Computed values

alpha-Al2O3, Pt_Al, charge 0, spin 1/2, about C1 symmetry, nucleus: O with 3 Al at 1.87 to 2.04 Å and 1 Pt at 2.03 Å, 2.03 Å from the atom with the most spin by PBEsol on HSE06 geometries → ¹⁷O A_iso -14.0 MHz, axial component of the ¹⁷O hyperfine tensor, (A∥ − A_iso)/2 -3.76 MHz, ¹⁷O quadrupolar coupling constant CQ -4.31 MHz, net unpaired spin inside the atomic Voronoi polyhedron 0.019 electrons
monoclinic HfO2 (space group #14), nearest-neighbor N_O–S_O pair, charge 0, spin 1/2, on the O site with 4 Hf at a mean 2.20 Å and the O site with 3 Hf at a mean 2.08 Å, about C1 symmetry, nucleus: O with 4 Hf at 2.14 to 2.30 Å, 5.36 Å from the atom with the most spin by r2SCAN on HSE06 geometries (remark: this charge is never the stable one; in a test radical the isotropic part was over 25% off the all-electron value) → ¹⁷O A_iso -7.50 MHz, axial component of the ¹⁷O hyperfine tensor, (A∥ − A_iso)/2 -2.31 MHz
monoclinic O2Zr, nearest-neighbor Nb_Zr–V_O pair, charge -1, spin 1, on the O site with 4 Zr at a mean 2.21 Å, about C1 symmetry, nucleus: O with 3 Zr at 2.05 to 2.15 Å, 3.58 Å from the atom with the most spin by HSE06 → ¹⁷O A_iso -2.84 MHz, axial component of the ¹⁷O hyperfine tensor, (A∥ − A_iso)/2 -1.34 MHz, ¹⁷O quadrupolar coupling constant CQ -0.73 MHz, η 0.82, net unpaired spin inside the atomic Voronoi polyhedron 0.028 electrons, Ns↑ − Ns↓ in the atom's PAW sphere 0.001 electrons